{"compound": "monoclinic zirconium dioxide", "system": "substitutional carbon impurity at the oxygen site complexed with a substitutional germanium impurity at the zirconium site, charge -1, spin 1/2, on the O site with 4 Zr at a mean 2.21 Å, about C1 symmetry, nucleus: Zr with 6 O at 2.05 to 2.30 Å and 1 C at 2.37 Å, 2.37 Å from the atom with the most spin", "method": "HSE06", "remark": "this charge is never the stable one; the isotropic part is numerically unsure by about 3 MHz; the isotropic part lacks core polarization", "⁹¹Zr principal hyperfine coupling constant of smallest magnitude [MHz]": -51.0, "zirconium-91 principal hyperfine coupling (intermediate in magnitude) [MHz]": -52.7, "⁹¹Zr hyperfine interaction tensor eigenvalue of greatest magnitude [MHz]": -89.6}
{"compound": "cubic yttria", "system": "substitutional manganese impurity at the yttrium site, charge +1, spin 3/2, on the Y site with 6 O at a mean 2.28 Å, about S6 symmetry, nucleus: Mn with 6 O at 1.99 to 2.00 Å, part of the defect and with the most spin", "method": "PBEsol on HSE06 geometries", "remark": "transition-metal guests' couplings missed their lab check; the orbital term is left out, and may be large", "isotropic ⁵⁵Mn HFC a_iso [MHz]": -119, "⁵⁵Mn anisotropic hyperfine coupling b (A∥ = a + 2b) [MHz]": 7.07}
{"compound": "p-OSG (SiCOH) with 2 CH3 per 3 Si (cell composition Si₂₇C₁₈O₄₅H₅₄)", "system": "reaction Si-O + H2S → Si-SH + H-O of one molecule with one Si-O bond, lowest identified by screening such bonds", "method": "r2SCAN+rVV10", "remark": "barely checked against measurements; the glass is a bond-switching model; probably about 0.2 eV too low, to judge by coupled cluster on molecules", "barrier height ΔE‡ relative to the infinitely separated molecule and glass [eV]": 1.42}
{"compound": "monoclinic hafnia", "system": "substitutional indium impurity at the hafnium site complexed with a substitutional tin impurity at the hafnium site, charge -1, atom: O with 2 Hf at 2.12 to 2.24 Å, 1 Sn at 2.14 Å and 1 In at 2.26 Å, 2.1 Å from the defect", "method": "r2SCAN ΔSCF", "remark": "such values missed their lab check", "O 1s core-level shift relative to the same site in the perfect crystal [eV]": -0.36, "ΔE_B(O 1s) relative to the perfect-crystal O site average [eV]": -0.12, "initial-state component of the oxygen 1s XPS chemical shift, referenced to the same crystallographic site in the defect-free host [eV]": -0.23, "final-state term of the O 1s CLS (referenced to the equivalent site in the defect-free bulk) [eV]": -0.13}
{"compound": "hydroxylated α-cristobalite SiO₂(101) (single silanols, 4.9 OH/nm²)", "system": "band of the bend of OH bonded to Si (mixed with the Si-O stretch of OH bonded to Si; motion of the slab's own bonds; the higher in wavenumber of 2 such; one mode per cell) at the reacting site before the step O-MoCl4* + H2O → O-MoCl3(OH)* + HCl (earlier: MoCl5 binds at O-H and loses Cl as HCl), in-plane cell area of 1.6 nm²", "method": "r2SCAN+rVV10", "proportion of the band due to the named motion [%]": 58}
{"compound": "a free-standing (10-10) film of 4 cation layers cut from hexagonal (P-3m1) La2O3", "system": "indexed on a 3.9 × 3.9 × 6.1 Å cell, 2×1 cell, with 2 HF taken up on each face per 48 Å² cell", "method": "r2SCAN+rVV10", "remark": "not checked against measurements; sensitive to the arrangement of H; the k-mesh can miss a band edge", "electron affinity from the bulk CBM, averaged over both surfaces [eV]": 1.75}
{"compound": "amorphous In-Ga-O with In:Ga = 1:2", "system": "O atom (bonded to 1 In and 2 Ga; 2.53 Å from the defect) at an O vacancy holding one H (charge +1; as H on metal; the missing O was bonded to 3 Ga; nearest metals Ga at 1.6 Å, Ga at 2.8 Å, Ga at 2.9 Å, In at 3.1 Å and Ga at 3.5 Å)", "method": "r2SCAN", "remark": "not checked against measurements; a learned potential made the glass; without the cell's charged background, about 0.2 eV higher per unit of positive charge; with the core hole its sign may differ", "O 1s BE shift (initial state only) vs. mean O BE of the defect-free film [eV]": 0.31, "O 1s binding energy shift in the initial-state approximation, relative to the same atom without the defect [eV]": 0.03}
{"compound": "amorphous 2:2:1 indium-gallium-zinc oxide", "system": "O atom (of a hydroxyl; neighbours In at 2.09 Å (which has 5 O), In at 2.28 Å (6 O); H at 0.977 Å; 0.98 Å from the defect) at interstitial H (charge +1; as a hydroxyl; nearest metals In at 2.4 Å, In at 2.6 Å, Ga at 2.7 Å, In at 3.1 Å and In at 3.3 Å), 1 eV line broadening, absolute energy scale set by the measured peak of ZnO", "method": "LAK with a full core hole on r2SCAN geometries", "remark": "such values missed their lab check; a learned potential made the glass; includes a lasting rearrangement of the glass", "photon energy at which the O K-edge absorption cross section first reaches 0.25 Mb [eV]": 532.58, "intensity-weighted mean energy of the O K-edge absorption (528–548 eV) [eV]": 539.35, "energy of the 1st of 3 peaks in the oxygen K-edge X-ray absorption spectrum [eV]": 534.8, "O K-edge absorption peak energy (2nd of 3 peaks) [eV]": 538.4, "oxygen K-edge NEXAFS peak position (3rd peak out of 3) [eV]": 547.1}
{"compound": "bulk SiGe (F-43m) in which Mg substitutes for 6.25% of the Si (N_Mg = 1.5×10²¹ cm⁻³)", "system": "ordered alloy, neutral dopants in a periodic supercell, undoped r2SCAN lattice parameters, without SOC", "method": "r2SCAN", "remark": "not checked against measurements; one dopant per cell can't show mixed charge states", "free-hole-to-acceptor ratio p/N_A": 2}
{"compound": "Cu (copper)", "space_group": "Fm-3m", "system": "Mn-O pair (Mn on Cu's site and interstitial O), cell with 108 lattice sites, defect–defect distance 3.05 Å, 3 bridging host atoms, O 6-fold coordinated to Cu", "method": "r2SCAN", "Mn site moment, m(Mn) [Bohr magnetons]": 3.98, "O site moment, m(O) [Bohr magnetons]": 0.02}
{"compound": "amorphous InGaZnO₄ generated with a cooling rate of 270 K/ps", "system": "O atom (bonded to 1 In, 1 Ga and 1 Zn; 3.60 Å from the defect) at interstitial H (charge +1; as a hydroxyl; nearest metals Zn at 2.6 Å, In at 2.6 Å, In at 2.7 Å, Zn at 2.9 Å and Ga at 3.2 Å)", "method": "LAK on r2SCAN geometries", "remark": "such values missed their lab check; a learned potential made the glass; includes a lasting rearrangement of the glass", "C_Q (e²qQ/h) of ¹⁷O [MHz]": 4.85}
{"compound": "SnF₄(001)", "system": "reaction Sn(OH)2* + 2 F* → Sn vacancy + SnF2(OH)2(g) at a top Sn atom (originally bonded to 6 F), surface area of 1.65 nm² per cell", "method": "RPBE//r2SCAN+rVV10", "remark": "not checked against measurements", "desorption energy of the volatile etch product [eV]": 1.90}